Simulation summary

BaSrPtZn (11$\bar{2}$0) (R3m, no. 160), 6.7 Å film
functional: r2SCAN meta-GGA
density of states within about 0.2 eV of the Fermi energy: 0.642 states/eV per atom

AuBi$_2$Sb (10$\bar{1}$0) (R$\bar{3}$m, no. 166), 7.4 Å film
functional: EV93
density of states within about 0.2 eV of the Fermi energy: 0.279 states/eV per atom

CaYSeS (11$\bar{2}$0) (R3m, no. 160), 4.0 Å film
functional: DFT (PBEsol)
density of states within about 0.2 eV of the Fermi energy: 0.791 states/eV per atom

AgCu$_8$ (10$\bar{1}$1) (R$\bar{3}$, no. 148), 3.8 Å film
functional: SG4
density of states within about 0.2 eV of the Fermi energy: 0.327 states/eV per atom

Mo4ReS8Se2 (Cm), isolated sheet, 2 ML
functional: DFT-LDA
remark: doubtful: the average over energy may be far from the value at the Fermi level itself, and can even change the other way
density of states within about 0.2 eV of the Fermi energy: 0.518 states/eV per atom

GaAlAsSb (010) (Cm, no. 8), 5.3 Å film
functional: MS1
density of states within about 0.2 eV of the Fermi energy: 0.298 states/eV per atom

Au$_5$Ag$_4$Zn (P4/mmm, no. 123)
functional: r2SCAN meta-GGA
density of states within about 0.2 eV of the Fermi energy: 0.242 states/eV per atom

Pd$_8$Te (110) (I4/mmm, no. 139), 11.7 Å film
functional: rVV10
density of states within about 0.2 eV of the Fermi energy: 1.135 states/eV per atom

MnCo$_4$ (110) (I4/m, no. 87), 3.9 Å film
functional: r²SCAN+SOC
density of states within about 0.2 eV of the Fermi energy: 0.703 states/eV per atom
maximum site-projected spin moment: 3.570 Bohr magnetons
highest atom-resolved orbital moment m$_L$ in absolute value: 0.073 Bohr magnetons

MnFeNi$_2$ (11$\bar{2}$0) (R3m, no. 160), 7.3 Å film
functional: r2SCAN meta-GGA
density of states within about 0.2 eV of the Fermi energy: 0.678 states/eV per atom
DOS spin polarization near E$_F$: -43.70 %
maximum site-projected spin moment: 4.148 Bohr magnetons

ScPdAuZn (110) (F$\bar{4}$3m, no. 216), 6.8 Å film
functional: r2SCAN meta-GGA
remark: doubtful: the k-mesh, or the interpolation on it, may be too coarse
density of states within about 0.2 eV of the Fermi energy: 0.590 states/eV per atom

TiTaMo$_3$ (100) (Fmm2, no. 42), 9.5 Å film
functional: HSE06 hybrid DFT
remark: doubtful: the average over energy may be far from the value at the Fermi level itself, and can even change the other way
density of states within about 0.2 eV of the Fermi energy: 0.805 states/eV per atom